When CuZn2GaTe4 (space group I-42m) is calculated with HSEsol, the magnetization M is 0.00 Bohr magnetons per atom. When clinopyroxene MgFeSi₂O₆ (space group C2/c) is calculated with r²SCAN (remark: the magnetic order is undecided), the magnetization M is 0.40 Bohr magnetons per atom. We ran r²SCAN on Mn3Ga4 (space group C2/m) (remark: the magnetic order is undecided) and found that its magnetization M is 0.00 Bohr magnetons per atom. When Al₃₁WO₄₈ (space group R3) is calculated with r²SCAN (remark: the magnetic order is undecided), the magnetization M is 0.04 Bohr magnetons per atom. When NaCl-type SnSe is calculated with r²SCAN+rVV10, the magnetization M is 0.00 Bohr magnetons per atom. We ran GGA-PBEsol on BaCaAg₃ (space group Cmcm) and found that its magnetization M is 0.00 Bohr magnetons per atom. When Ba2AgO2Br2 (space group I4/mmm) is calculated with r²SCAN+rVV10, the magnetization M is 0.00 Bohr magnetons per atom. We ran r²SCAN on 6H-Ba₃YRu₂O₉ and found that its magnetization M is 0.00 Bohr magnetons per atom. When Na₄UMo₄O₁₆ (space group I4₁/a) is calculated with r²SCAN, the magnetization M is 0.00 Bohr magnetons per atom. When beta-NaFeO2-type LiGaSe₂ is calculated with r²SCAN+rVV10, the magnetization M is 0.00 Bohr magnetons per atom. When cubic Sc₂O₃ is calculated with r²SCAN, the magnetization M is 0.00 Bohr magnetons per atom. When Y₅BiTe₅ (space group C2/m) is calculated with r²SCAN+rVV10, the magnetization M is 0.00 Bohr magnetons per atom. We ran HSE06 on AgAsO2 (space group Pbca) and found that its magnetization M is 0.00 Bohr magnetons per atom. We ran r²SCAN on CoSn (space group P6/mmm) and found that its magnetization M is 0.00 Bohr magnetons per atom. When YbPdH₃ (space group Pm3̄m) is calculated with r²SCAN, the magnetization M is 0.00 Bohr magnetons per atom. We ran r²SCAN on BaAgInSn₂ (space group I4̄m2) and found that its magnetization M is 0.00 Bohr magnetons per atom. We ran HSE06 on MnZr₇Mo₈O₃₂ (space group P1) (remark: the magnetic order is undecided) and found that its magnetization M is 0.19 Bohr magnetons per atom. We ran r²SCAN on La₅Pd₅Cu₂ (space group C2/m) and found that its magnetization M is 0.00 Bohr magnetons per atom. We ran r²SCAN on Ba₄LuAu₇F₃₂ (space group P1) and found that its magnetization M is 0.00 Bohr magnetons per atom. When Mg2SnSe4 (space group Pnma) is calculated with r²SCANh, the magnetization M is 0.00 Bohr magnetons per atom. We ran r²SCAN on ordered Zr₀.₀₆₂₅Ti₀.₉₃₇₅N (space group Im3̄m) and found that its magnetization M is 0.00 Bohr magnetons per atom. When ZrMo₂O₈ (space group C2/m) is calculated with vdW-DF-cx, the magnetization M is 0.00 Bohr magnetons per atom. When Ga₁₆Sn₇ReO₃₂ (space group Cm) is calculated with r²SCAN (remark: the magnetic order is undecided), the magnetization M is 0.05 Bohr magnetons per atom. When DyCu₄Ag (space group F4̄3m) is calculated with r²SCAN (remark: 4f moments left out), the magnetization M is 0.00 Bohr magnetons per atom. When DyCu4Ag (F-43m) is measured, the saturation moment per atom is 1.47 μB (AuBe5 type, polycrystal, 4.2 K, extrapolated to infinite field, Faraday magnetization).